Q: What does evGW@r²SCAN give for a neutral Se interstitial in Y2MnSe4 (Fd-3m) (28-atom cell)?
A: The calculated width of the largest electronic gap close to EF is 1.778 eV and the calculated HOMO-LUMO gap is 1.778 eV.

Q: What does GGA-PBEsol give for In substituting for Hf (site 2 of 2) in a sheet of Hf3Ti2Se10 (1 in 6)?
A: The work function φ is 5.6 eV.

Measurements on undoped O6Ta2Zn (Pbcn) find a band gap of 4.36 eV.
Q: What does r²SCAN give for a manganese atom occupying a tantalum lattice site (Mn_Ta) in trirutile O6Ta2Zn (1 out of 8) (remark: doubtful: the moment doesn't fit the electron count, so bands are partly filled on this k-mesh)?
A: The calculated width of the largest electronic gap close to EF is 1.928 eV and the calculated HOMO-LUMO gap is 0.000 eV.

Q: What does r²SCAN+D3(BJ)-ATM+SOC give for a neutral beryllium vacancy defect (Vac_Be) in monoclinic BeCd2MgTe4 (Cm, #8) (48-atom supercell, referenced to the pure elements) (remark: doubtful: it includes the strain energy of another functional's geometry)?
A: The E_f is 1.9 eV.

Q: What does PET-OMat-S (machine-learned potential) give for Se substituting for As (site 3 of 4) in In3Ga3P2As4 (P1) (1 in 8)?
A: The ΔE_sub is -0.4 eV.

Task: estimate the r²SCAN result for a neutral arsenic-on-gallium antisite (As_Ga) (site 2 of 3) in monoclinic AsGa3P2 (Cc, #9) (36 atoms/cell).
Answer: average outward relaxation of the first-neighbor shell around the defect 0.140 Å and maximum host-atom displacement 0.172 Å

Q: What does r²SCAN give for a (0001) slab of hexagonal Au3V (P6_3/mmc, #194) (t_film = 9.2 Å) (remark: not the ground state)?
A: The density of electronic states g(E) within roughly 0.2 eV on either side of the Fermi level is 0.706 states/eV per atom, the DOS spin polarization near EF is 47.48 % and the maximum local spin moment is 2.636 μ_B.

Q: What does HSE give for a (11-20) slab of trigonal GeIO6Rb (P312, #149) (t_film = 5.1 Å)?
A: The specific surface energy is 0.7 J/m².

Q: What does RS-DDH give for a neutral antimony-on-gallium antisite (Sb_Ga) (site 4 of 6) in monoclinic AsGa6P4Sb (Pm, #6) (24 atoms/cell)?
A: The calculated width of the largest electronic gap close to EF is 0.332 eV and the calculated HOMO-LUMO gap is 0.332 eV.

Task: estimate the HSE12s result for the (11-20) surface of CaMg5P4 (P-3m1) (8.4 Å film).
Answer: VBM depth below vacuum 4.8 eV

Q: What does r²SCAN give for orthorhombic AsNiSb (Pmn2_1, #31)?
A: The lattice parameter a is 3.734 Å, the b is 4.936 Å and the unit-cell edge length c is 6.055 Å.

Task: estimate the GGA-PBEsol result for a selenium atom occupying a copper lattice site (Se_Cu) in stannite Cu2GeS4Zn (1 out of 8) (remark: doubtful).
Answer: total spin magnetic moment of the cell 0.333 μ_B and maximum local spin moment 0.070 μ_B

Task: estimate the HSE result for Rh3Zn (I4/mmm).
Answer: density of electronic states g(E) within roughly 0.4 eV on either side of the Fermi level 0.533 states/eV per atom

Q: What does r²SCAN give for a (100) slab of tetragonal Rh2ScSi2 (I4/mmm, #139) (t_film = 5.9 Å)?
A: The specific surface energy is 2.1 J/m².

Q: What does HSE give for Bi substituting for Sn in Ca4Sn3GeN8 (R-3m) (1 in 6) (remark: doubtful: it includes the strain energy of another functional's geometry)?
A: The ΔE_sub is 3.2 eV.

Q: What does BEEF-vdW give for trigonal IrO6RuSr (P312, #149)?
A: The net spin moment is 0.1 Bohr magnetons per atom.